Compound	Symmetry	System	Functional	Result
ZnNiAl4O8	R3m	-	r2SCAN+U	1D u_rms(Zn) at 0 K 0.038 Å; 1D u_rms(Ni) at 0 K 0.040 Å; 1D u_rms(Al) at 0 K 0.042 Å; 1D u_rms(O) at 0 K 0.049 Å
K₃Ag₃As₂	R-3m, rhombohedral	electrons as charge carriers	r2SCAN+SOC	maximum PF/τ at 300 K 9.7 ×10¹⁰ W/(m K² s); maximum PF/τ at 600 K 31 ×10¹⁰ W/(m K² s); maximum PF/τ at 900 K 53 ×10¹⁰ W/(m K² s)